Calculated properties

With r2SCAN, we obtain for BaMgZnS3 [Cmcm, No. 63] a ΔE_hull of 35 meV per atom, a cohesive energy of 4.02 eV atom⁻¹ and a ρ of 4.02 g/cm^3.

With r2SCAN+U, we obtain for YCu4Co3O12 [Im-3, No. 204] an electron effective mass of 2.20 m0.

Calculations on K2AuOH [P2_1/m, No. 11] with r2SCAN+SOC yield an energy separation of the spin-split valence bands of 0.00 meV, an α (VB spin splitting) of 0.00 eV Å, a spin-splitting energy ΔE (CB) of 0.00 meV and a coefficient α of the linear-in-k spin splitting in the conduction band of 0.00 eV Å.

With r2SCAN, we obtain for AgGa3Al6 [Cmc2_1, No. 36] a ρ × λ (worst axis) of 14.7 ×10⁻¹⁶ Ω m².